Calculated properties

[B2GP-PLYP-D3(BJ)//ωB97X-D3(BJ)] the gas-phase dissociative electron attachment e⁻ + TaS → Ta + S⁻ (remark: not checked against measurements; includes a large, rough spin-orbit shift; a ground state's spin is unsure; an atom's spin-orbit lowering may be too small): thermochemical threshold energy at 0 K = 3.56 eV
[B2GP-PLYP-D3(BJ)//ωB97X-D3(BJ)] gas-phase negative ion formation via e⁻ + AlHF2 → AlHF + F⁻ (remark: not checked against measurements): thermochemical threshold energy at 0 K = 3.38 eV